Fe5Si3 (P63/mcm, #193); AM05; density of states within about 0.4 eV of the Fermi level: 0.948 states/eV per atom; spin polarisation near the Fermi level: -32.25 %; largest spin moment on one atom: 1.662 μB [measured: ordered moment = 1.55 μB (D8_8 (Mn5Si3 type), for Fe, 0 K, 6g site)]